Q: What does optPBE-vdW give for PtCu$_{3}$Al (space group Imm2, #44)?
A: The formation energy is -0.34 eV per atom.

Q: What does DFT-PBEsol give for W3AgO8 (space group C2/m) (on the lattice of Cr3AgO8)?
A: The computed band gap is 0.00 eV.

Q: What does DFT-r2SCAN give for In$_{2}$AlBP$_{4}$ (space group Amm2, #38)?
A: The volume is 20.5 Å³ per atom.

Task: estimate the DFT-PBEsol result for La$_{2}$Zr$_{2}$SiO$_{9}$ (space group C2/m, #12).
Answer: computed band gap 3.75 eV